Task: estimate the an independent-particle absorption spectrum (r²SCAN+rVV10, shifted to HSE06's gap) result for AlInSb2 (space group #115).
Answer: calculated optical absorption edge minus bandgap 0.10 eV